Computed values

* amorphous InGaZnO4, In atom (bonded to 6 O; 2.28 Å from the defect) at an O vacancy (charge +2; the missing O was bonded to 1 In and 3 Zn; nearest metals Zn at 2.0 Å, Zn at 2.1 Å, In at 2.3 Å, Zn at 2.6 Å and In at 3.2 Å): LAK on r²SCAN geometries (remark: such values missed their lab check, which had only other elements; a learned potential made the glass) quadrupole coupling constant C_Q of ¹¹⁵In 307 MHz